Simulation summary

HSE06 gives orthorhombic MoPt$_2$ (Immm, no. 71) (-3% uniaxial strain along [010], other dimensions held) a theoretical band gap of 0.00 eV.
HSE06 predicts that rhombohedral KNaBa$_2$Br$_6$ (R3, no. 146) has a theoretical band gap of 5.70 eV.
HSE06 predicts that tetragonal Ti$_2$VSi$_2$ (P4/mbm, no. 127) (-0.5% uniaxial strain along [110]) has a theoretical band gap of 0.00 eV.
HSE06 predicts that monoclinic Mg$_2$Sn$_2$Se$_3$Te (Cm, no. 8) has a theoretical band gap of 0.74 eV.
PBEsol predicts that niobium gallium carbide MAX phase (P6$_3$/mmc, no. 194) (+1.5% biaxial strain in the (0001) plane) has a theoretical band gap of 0.00 eV.
DD-r2SCANH predicts that GdBr2I (Cmcm) has a theoretical band gap of 3.67 eV.
vdW-DF-cx predicts that tetragonal HfZrSi$_2$As$_2$ (P4mm, no. 99) has a theoretical band gap of 0.00 eV.
PBE0 gives tetragonal Ga$_4$P$_2$AsSb (P$\bar{4}$m2, no. 115) a theoretical band gap of 2.01 eV.
r2SCAN+SOC gives trigonal Y$_3$GeTe$_2$ (P$\bar{3}$m1, no. 164) a theoretical band gap of 0.00 eV.
HSE06 predicts that cubic Ba$_3$GaO (Pm$\bar{3}$m, no. 221) has a theoretical band gap of 0.00 eV.
HSE12s gives orthorhombic V$_2$AlZn$_5$ (C222, no. 21) a theoretical band gap of 0.00 eV.
evGW0@r2SCAN predicts that Cs2AsNO6 (Pmm2) has a theoretical band gap of 6.43 eV.